Calculated properties

* orthorhombic ordered K0.5Na0.5CaIBr2 (Amm2): HSE06 computed VBM–CBM gap 4.5 eV
* trigonal Ta2W7 (P-3m1): PBEsol computed VBM–CBM gap 0.0 eV